We ran r2SCAN on the recoil ejection of H from the surface of HCl-modified H-Si(111) (originally one H on each top Si, 2.6 HCl/nm² added) (T = 0 K, cell area A = 1.15 nm², outward recoil ⊥ surface, H bound to 1 surface Si, height −0.70 Å relative to the topmost atom) and found that its initial length of the H–Si bond to the surface is 1.49 angstrom and its Bader partial charge on the recoil hydrogen atom before it is kicked is -0.61 e.